At the r2SCAN ΔSCF level, an O atom (neighbours Ga at 1.88 Å (which has 5 O), In at 2.15 Å (6 O), In at 2.18 Å (5 O); 3.52 Å from the defect) at interstitial H (charge -1; as H on metal; nearest metals Zn at 1.8 Å, In at 1.9 Å, Zn at 2.5 Å, In at 2.7 Å and Ga at 3.3 Å) in In-Ga-Zn oxide (amorphous, 3:1:2 metal atomic ratio) (remark: not checked against measurements; a learned potential made the glass; usually not the lowest form at this charge; includes a lasting rearrangement of the glass; without the cell's charged background, about 0.2 eV higher per unit of positive charge) shows an O 1s chemical shift in binding energy, referenced to the average of all O sites in the defect-free film of -0.27 eV.
According to RPBE ΔSCF on r2SCAN+rVV10 geometries, an O atom (bonded to H and C) of intact adsorbed acetic acid on clean (111) surface of copper (coverage 1.14 per nm²) (remark: not checked against measurements) has an O 1s CLS with the bare substrate's work function added, vs. gaseous AcOH (O site bonded to H and C) of -1.96 eV.
At the HSE06 ΔSCF level, an O atom (bonded to 1 Si at 1.58 Å and 1 Ga at 1.81 Å with an angle of 133°; 2.9 Å from the defect's centre; 3.2 Å into the amorphous SiO2 from the interface at the N face (000-1) of GaN) at interstitial H (charge -1; 4.0 Å into the amorphous SiO2 from the interface at the N face (000-1) of GaN) in a stack of SiO2 on the polar faces of GaN (remark: atoms' shifts narrowly missed their lab check; one small model of the interface; atoms move off their sites; not converged with the cell's size) shows an O 1s binding energy shift relative to the average inside the defect-free amorphous SiO2 of -2.20 eV.
According to LAK ΔSCF on r2SCAN geometries, an O atom (of a hydroxyl; neighbours Zn at 1.97 Å (which has 4 O), In at 2.23 Å (6 O), In at 2.30 Å (5 O); H at 0.987 Å; 0.99 Å from the defect) at interstitial H (charge -1; as a hydroxyl; nearest metals Zn at 2.5 Å, Ga at 2.8 Å, In at 2.8 Å, In at 3.0 Å and In at 3.0 Å) in In-Ga-Zn oxide (amorphous, 2:1:1 metal atomic ratio) (remark: a learned potential made the glass; it may ionize in a larger cell; metals trap two of the electrons, and in HSE06 such forms are almost never as stable as charge +1; without the cell's charged background, about 0.2 eV higher per unit of positive charge) has an O 1s chemical shift in binding energy, referenced to the average of all O sites in the defect-free film of 0.70 eV.
At the LAK ΔSCF on r2SCAN geometries level, an O atom (neighbours Ga at 1.84 Å (which has 4 O), Ga at 1.90 Å (5 O), In at 2.13 Å (4 O); 3.03 Å from the defect) at interstitial H (charge -1; as H on metal; nearest metals In at 1.7 Å, Zn at 3.0 Å, Ga at 3.2 Å, Zn at 3.4 Å and Zn at 3.5 Å) in a-InGaZnO4 (cooling rate 270 K/ps) (remark: not checked against measurements; a learned potential made the glass; usually not the lowest form at this charge; without the cell's charged background, about 0.2 eV higher per unit of positive charge) shows an O 1s chemical shift in binding energy, referenced to the average of all O sites in the defect-free film of -0.44 eV.
At the r2SCAN ΔSCF on HSE06 geometries level, an O atom (bonded to 2 Si at 1.63 Å with an angle of 163°; 3.3 Å from the defect's centre; 2.2 Å into the amorphous SiO2 from the interface) at a Si dangling bond (backed by three Si) with added F (charge 0; at the interface) in a stack of (001)Si/SiO2 structure (remark: atoms' shifts narrowly missed their lab check; one small model of the interface) shows an O 1s binding energy shift relative to the average inside the defect-free amorphous SiO2 of -0.14 eV.
According to PBEsol ΔSCF on r2SCAN+rVV10 geometries, an O atom (bonded to H and S; donating an H bond to O) of intact adsorbed MeSO3H on hydroxylated monoclinic HfO2(-111) surface (2.3 terminal OH/nm², 2.3 bridging OH/nm²) (coverage 0.76 per nm²) (remark: not checked against measurements; at best metastable, as a reacted form is lower) has a core-level O 1s binding-energy shift (relative to O bonded to H and S in gaseous MeSO3H) of -0.56 eV.
According to r2SCAN ΔSCF on r2SCAN+rVV10 geometries, an O atom (bonded to H and C, and to Ir of the surface) of intact adsorbed CF3COOH on clean (111) surface of iridium (coverage 0.98 per nm²) (remark: not checked against measurements) has an O 1s CLS with the bare substrate's work function added, vs. gaseous CF3COOH (O site bonded to H and C) of -3.55 eV, an initial-state part of the O 1s shift (relative to O bonded to H and C in gaseous CF3COOH, after adding the adsorbate-free surface's work function) of 0.20 eV and a final-state (screening) part of the O 1s shift (relative to O bonded to H and C in gaseous CF3COOH, after adding the adsorbate-free surface's work function) of -3.75 eV.
At the PBEsol ΔSCF on r2SCAN+rVV10 geometries level, an O atom (bonded to C, and to 3 Mo of the surface) of intact adsorbed acetone on bare Mo(110) (coverage 0.89 per nm²) (remark: not checked against measurements) shows a core-level O 1s binding-energy shift (relative to O bonded to C in gaseous acetone, after adding the adsorbate-free surface's work function) of -1.10 eV.
At the PBEsol ΔSCF on r2SCAN+rVV10 geometries level, an O atom (in C8H21HfN2O2; bonded to C and Hf) of the adsorbed product of the step O-Hf(NEtMe)3* + glycol → O-Hf(NEtMe)2(OCH2CH2OH)* + HNEtMe (earlier: Hf(NEtMe)4 binds at O-H and loses NEtMe as HNEtMe) on (101)-oriented α-cristobalite SiO2 with a single-silanol surface concentration of 4.9 × 10¹⁴ cm⁻² (coverage 0.61 per nm²) (remark: not checked against measurements; the product may have lower forms) shows a core-level O 1s binding-energy shift (relative to O bonded to H and C in gaseous glycol, the mean over its unlike such atoms) of -1.90 eV.
According to HSE06 ΔSCF on r2SCAN geometries, an O atom (of a hydroxyl; neighbours Ga at 2.03 Å (which has 6 O), In at 2.18 Å (4 O), In at 2.22 Å (6 O); H at 0.971 Å; 0.97 Å from the defect) at interstitial H (charge -1; as a hydroxyl; nearest metals Ga at 2.3 Å, In at 2.5 Å, In at 2.5 Å, In at 2.8 Å and Ga at 2.9 Å) in amorphous In-Ga-Zn oxide (In:Ga:Zn = 3:1:1) (remark: a learned potential made the glass; it may ionize in a larger cell; metals trap two of the electrons, and in HSE06 such forms are almost never as stable as charge +1; includes a lasting rearrangement of the glass; without the cell's charged background, about 0.2 eV higher per unit of positive charge) has an O 1s chemical shift in binding energy, referenced to the average of all O sites in the defect-free film of 1.43 eV.
At the r2SCAN ΔSCF level, an O atom (neighbours Ga at 1.83 Å (which has 3 O), Zn at 2.04 Å (4 O), Zn at 2.12 Å (4 O), Zn at 2.21 Å (3 O); 2.49 Å from the defect) at an O vacancy (charge 0; the missing O was bonded to 1 Ga and 3 Zn; nearest metals Zn at 1.4 Å, Zn at 1.6 Å, Zn at 2.0 Å, Ga at 2.5 Å and Zn at 2.9 Å) in In-Ga-Zn oxide (amorphous, 1:3:6 metal atomic ratio) (remark: not checked against measurements; a learned potential made the glass) shows an O 1s chemical shift in binding energy, referenced to the average of all O sites in the defect-free film of 0.33 eV.